First-principles data

With r2SCAN, we obtain for a P_i center in Sc11Ge10 (I4/mmm) a P binding energy (one added atom) of 0.55 eV, a relaxation volume of one P interstitial of 20.0 Å³ and a M_tot(host cell + one P atom) − M_tot(host cell) of 0.96 μ_B.

With r2SCAN, we obtain for a P_i center in Zr2TiC2 (C2/m) a P binding energy (one added atom) of 1.49 eV, a relaxation volume of one P interstitial of 13.3 Å³ and a M_tot(host cell + one P atom) − M_tot(host cell) of 0.00 μ_B.

With r2SCAN, we obtain for a P_i center in Ti4GeN2 (Cmcm) (remark: with one N atom pushed out of its site, with the framework broken) a P binding energy (one added atom) of -2.29 eV.

Calculations on interstitial P in Ti5Si (R32) with r2SCAN yield a P binding energy (one added atom) of 0.24 eV, a relaxation volume of one P interstitial of 16.4 Å³ and a M_tot(host cell + one P atom) − M_tot(host cell) of 1.55 μ_B.

With r2SCAN, we obtain for interstitial P in HfTaN (P4/nmm) a P binding energy (one added atom) of -2.63 eV, a relaxation volume of one P interstitial of 16.1 Å³ and a M_tot(host cell + one P atom) − M_tot(host cell) of 0.00 μ_B.

Calculations on interstitial P in Cu5Ge2 (Cmcm) with r2SCAN (remark: with one Cu atom pushed out of its site, sensitive to the k-mesh, with the framework broken) yield a P binding energy (one added atom) of -0.43 eV.

Calculations on a P_i center in Ti2InN (P63/mmc) with r2SCAN (remark: with one N atom pushed out of its site, with a doubt in its output, with the framework broken) yield a P binding energy (one added atom) of -2.57 eV.

Calculations on a P_i center in Nb5Si3 (P63/mcm) with r2SCAN yield a P binding energy (one added atom) of 2.89 eV, a relaxation volume of one P interstitial of 10.2 Å³ and a M_tot(host cell + one P atom) − M_tot(host cell) of 0.00 μ_B.

With r2SCAN, we obtain for interstitial P in Tb4Pb2C (I4/mmm) (remark: 4f moments left out) a P binding energy (one added atom) of 0.49 eV, a relaxation volume of one P interstitial of 16.7 Å³ and a M_tot(host cell + one P atom) − M_tot(host cell) of 0.00 μ_B.

With r2SCAN, we obtain for interstitial P in NbV2C2 (R-3m) a P binding energy (one added atom) of -0.73 eV, a relaxation volume of one P interstitial of 12.5 Å³ and a M_tot(host cell + one P atom) − M_tot(host cell) of 0.00 μ_B.

With r2SCAN, we obtain for a P_i center in HfNb3C4 (Pm-3m) (remark: with one C atom pushed out of its site) a P binding energy (one added atom) of -4.74 eV and a relaxation volume of one P interstitial of 20.7 Å³.

Calculations on a P_i center in Ti4Ni2P3 (Amm2) with r2SCAN yield a P binding energy (one added atom) of -1.13 eV, a relaxation volume of one P interstitial of 18.9 Å³ and a M_tot(host cell + one P atom) − M_tot(host cell) of 0.00 μ_B.